Calculated properties

## tetragonal AlInSb2 in P4/mmm, no. 123
PBEsol results
ρ0λ along c: 7.719 10⁻¹⁶ Ω m²

## orthorhombic Hf2OPbS5Sr in Imm2, no. 44
r2SCAN results
mh* (harmonic average over directions): 1.272 m_e
highest zone-center phonon frequency of the computed cell: 593.7 cm-1